First-principles data

At the r²SCAN+rVV10 level, Ga₃AsTe₃ (Cm, No. 8) shows an elastic constant C44 of 30.9 GPa, an elastic constant C55 of 26.4 GPa, an elastic constant C66 of 17.7 GPa, an elastic constant C15 of -2.8 GPa, an elastic constant C25 of 5.4 GPa and an elastic constant C35 of -10.3 GPa.